Calculated properties

formula; method; remark; density of states within about 0.4 eV of the Fermi energy [states/eV per atom]
Chevrel phase LuMo₆S₈; PW91; doubtful; 0.275